Simulation summary

crystal; space group; method; remark; result
β-Mo2N(101)/orthorhombic BaSiO3(001); -; r2SCAN+rVV10; this method failed a lab check: work of separation; work of separation 1.45 J/m²
Dy2FeGa6; Fm-3m, No. 225; r2SCAN; -; work of adhesion to Mg(0001) by r2SCAN 1.60 J/m²
Pm-3m CoAl(100) on Fm-3m MgO(100); -; r2SCAN+rVV10; -; "shortest distance across 2.02 Å; interface dipole 2.42 eV"
α-Ti3SiC2(0001)/tetragonal TiSb2(112), lattice match 2; -; r2SCAN+rVV10; -; "work of separation 3.16 J/m²; shortest distance across 2.70 Å; contact potential 0.302 eV"
GaGeTe/PtSeTe bilayer; -; r2SCAN+rVV10 with HSE06 band edges; -; electron barrier from the lower sheet into the upper -0.0788 eV
tetragonal Ba2HfS4(001)/cubic BaS(100); -; r2SCAN+rVV10; -; "work of separation 0.444 J/m²; shortest distance across 3.07 Å; interface dipole 0.211 eV"
cubic RuAl(100)/tetragonal AgGaS2(101); -; r2SCAN+rVV10; -; "shortest distance across 2.24 Å; interface dipole -0.841 eV"
Fm-3m ScSe(100) on P6/mmm YGa2(10-11), fit 2; -; r2SCAN+rVV10; -; "work of separation 1.35 J/m²; shortest distance across 2.75 Å; contact potential -1.12 eV"
Fm-3m Al(100) on Cmcm InBr(010), fit 2; -; r2SCAN+rVV10 with HSE06 band edges; this method failed a lab check: a barrier's change between two metals on one substrate; "electron barrier 0.861 eV; hole barrier 0.445 eV"
Ag–InAlAs2(001) interface; -; r2SCAN with HSE06 band edges; "this method failed a lab check: a barrier's change between two contacts on one III–V crystal; this method failed a lab check: a barrier's change between two nitrides or other such compounds on Si or Ge"; "electron barrier 0.623 eV; hole barrier 0.737 eV"
chalcopyrite MgGeAs2(001)/monoclinic Ga2O3(100); -; r2SCAN+rVV10; -; "work of separation 0.830 J/m²; shortest distance across 2.03 Å; interface dipole -0.323 eV"
orthorhombic LiC(011)/monoclinic BiVO4(010); -; r2SCAN+rVV10; -; "work of separation 0.777 J/m²; shortest distance across 1.89 Å; interface dipole -1.25 eV"
fcc Pt(110)/cubic Cu3TaS4(110), lattice match 2; -; r2SCAN+rVV10; this method failed a lab check: work of separation; work of separation 2.41 J/m²
c-BN(110) with a cubic GaP(110) overlayer; -; r2SCAN+rVV10 with HSE06 band edges; -; "valence offset (film less substrate) 1.62 eV; conduction offset (film less substrate) -1.96 eV"
rock-salt ThP(100)/orthorhombic Na2PtO2(001), lattice match 2; -; r2SCAN+rVV10; -; "shortest distance across 2.12 Å; interface dipole 1.39 eV"
P63/mmc Hf(0001) on Fddd SrN6(001); -; r2SCAN+rVV10; -; "shortest distance across 2.04 Å; interface dipole 0.195 eV"
rhombohedral B13C2(0001)/fcc Au(111); -; r2SCAN+rVV10; -; "work of separation 2.98 J/m²; shortest distance across 2.16 Å; contact potential 0.0641 eV"
P-31m Ta2N(0001) on Fm-3m Cu(111); -; r2SCAN+rVV10; -; "work of separation 4.47 J/m²; shortest distance across 2.50 Å; contact potential 0.305 eV"
cubic SrTiO3(110) with an orthorhombic LaFeO3(100) overlayer; -; r2SCAN+rVV10 with HSE06 band edges; -; "valence offset (film less substrate) 0.646 eV; conduction offset (film less substrate) 0.968 eV"
interface of In0.625Ga0.375As0.9375P0.0625 with In0.625Al0.375As0.9375P0.0625 on GaSb(001); -; HSE06+SOC; -; "electron barrier from the first layer into the second 0.432 eV; hole barrier from the first layer into the second 0.217 eV; theoretical first layer's gap 0.180 eV; theoretical second layer's gap 0.829 eV"
trigonal Zr5Te6(10-10)/hexagonal YCuO2(10-10); -; r2SCAN+rVV10; -; "shortest distance across 1.97 Å; interface dipole 1.08 eV"
cubic SrZrO3(110)/tetragonal InGaP2(100) [zincblende (110)]; -; r2SCAN+rVV10; -; "work of separation 1.42 J/m²; shortest distance across 1.89 Å; interface dipole -1.18 eV"
Ti2Ni3Zn; P-3m1, No. 164; r2SCAN; the magnetic order is undecided; net moment 0.0 μB/atom
Pm-3m TmMg(100) on P61 In2Se3(10-10); -; r2SCAN+rVV10; this method failed a lab check: work of separation; work of separation 3.33 J/m²